Computed values

Formula	System	Theory	Remark	Binding energy E_b of the zirconium 3d5/2 level with respect to the vacuum level of the surface without adsorbates (calibrated to one measured line) [eV]
ZrO2(-111) (monoclinic, hydroxylated, bridging OH at 4.5 nm⁻²)	surface Zr atom (bonded to 6 O, and to N of the adsorbate; 1.5 Å below the adsorbate-free surface's top heavy atom; one of 2 alike) beside the adsorbed product of the step O-H* + Ti(NMe2)4 → O-Ti(NMe2)3* + HNMe2, surface coverage 0.75 nm⁻²	PBEsol ΔSCF on r2SCAN+rVV10 geometries	its lab check passed, but had no case like this; its calibration, in a metal, may not carry over; the product may have lower forms; less sure for a transition metal in a compound	185.67
clean Si(100)-p(2×2) surface with asymmetric dimers	Zr atom (bonded to 4 N, and to 2 Si of the surface) of intact adsorbed Zr(NEtMe)4, surface coverage 0.42 nm⁻²	r2SCAN ΔSCF on r2SCAN+rVV10 geometries	its lab check passed, but had no case like this; partly dissociated, with a bond stretched by over 18%; its calibration, in a metal, may not carry over; less sure, as electrons probably drifted into a level that the hole pulls down; less sure for a transition metal in a compound	185.90
a-Si3N4 whose surface holds 4.3 F and 4.3 NH per nm²	Zr atom (bonded to 4 Cl, and to N of the surface) of intact adsorbed ZrCl4, surface coverage 0.86 nm⁻²	HSE06 ΔSCF on r2SCAN+rVV10 geometries	its lab check passed, but had no case like this; one small patch, and a learned potential made the glass; the surface is metastable, as it has a lower form; its calibration, in a metal, may not carry over; less sure for a transition metal in a compound	187.45